crystal  system  functional  remark  result
(101) surface of α-cristobalite SiO$_2$ with 4.9 single Si-OH groups per nm²  reaction OH* + BuSH → SBu* + H2O (BuSH = butanethiol), supercell area of 1.63 nm²  HSE06-D3(BJ)//r2SCAN+rVV10  r2SCAN+rVV10 missed its lab check on barriers  activation barrier relative to the adsorbed state 1.56 eV; transition-state energy referenced to the reactants at infinite separation 0.79 eV
Si(111) with a full layer of H, one on each top Si atom  etch step (*Si)3SiH + MeOH(g) → (*Si)3Si(OCH3) + H2(g) (MeOH replacing H), cell area 1.15 nm²  HSE06-D3(BJ)//r2SCAN+rVV10  r2SCAN+rVV10 missed its lab check on barriers  E$_a$ from the adsorbed state 1.53 eV; energy of the TS referenced to the separated reactants 1.34 eV; energy barrier of the back reaction from the adsorbed products 2.00 eV; overall barrier including desorption (largest rise from any state to a later one) 1.53 eV
Si0.5Ge0.5(100)-(2×1), with one Cl on each dimer atom  etch step Cl2(g) → Cl (held as an anion, near the surface but with no covalent bond to it) + Cl (on the site's own Si and its neighbour Ge), with the surface's Si-Ge parted (the first reaction of Cl2 near the Si-Si back bond of (*Ge)(*GeCl)(*Si)SiCl), 1.22 nm² cell  HSE06-D3(BJ)//r2SCAN+rVV10  r2SCAN+rVV10 missed its lab check on barriers; another bond may react more easily; one random arrangement of the alloy  E$_a$ from the adsorbed state 0.69 eV; energy of the TS referenced to the separated reactants 0.48 eV; backward reaction barrier 0.52 eV; overall barrier height, max(E$_j$ − E$_i$) for state j after state i 0.69 eV